Simulation summary

formula  space group  system  theory  integrated spin magnetization in the atom's Voronoi volume [electrons]
diamond cubic elemental silicon  No. 227  W(Si), charge 0, spin 1, about Td symmetry, nucleus: W with 4 Si at 2.44 to 2.45 Å, part of the defect and with the most spin  PBEsol on HSE06 geometries  1.353